{"compound": "AgSe3Sn2(103) slab", "space_group": "Immm", "method": "r²SCAN+rVV10", "surface energy [J/m2]": 0.4}